DFT results

| crystal | space group | theory | remark | energy of mixing from SnO2 and ZrO2 in the P42/mnm structure [meV/atom] |
|---|---|---|---|---|
| O$_{4}$SnZr | I4$_{1}$md, No. 109 | vdW-DF-C09 | doubtful: it includes the strain energy of another functional's geometry | 35.99 |